Simulation summary

a polar o-phase (Pca21) HfO2 (100) film with 6 layers of metal ions and vacuum on both sides (polar axis along c, 2 HF adsorbed on each surface per 25 Å² cell) was studied in LDA on r²SCAN+rVV10 geometries (remark: not checked against measurements; the bare film is only metastable), where its energy change from the bare film (per HF taken up, negative if favorable) equals -2.356 eV.
a freestanding Hf0.5Zr0.5O2 membrane with (010) faces and 6 cation layers, derived from the antipolar orthorhombic Pbca polymorph (hkl relative to a 10.0 Å × 5.2 Å × 5.1 Å cell, alternating Hf and Zr cation planes, each surface covered with 5 H2O per 51 Å² cell) was studied in r²SCAN on r²SCAN+rVV10 geometries (remark: the same calculation in r2SCAN+rVV10 missed its lab check; the bare film is only metastable), where its energy change from the bare film (per H2O taken up, negative if favorable) equals -1.338 eV.